Computed values

Pd6GaAl5 [Immm] | r2SCAN | average partial charge on palladium by Bader partitioning -1.60 e | average partial charge on gallium by Bader partitioning 0.49 e | average partial charge on aluminum by Bader partitioning 1.82 e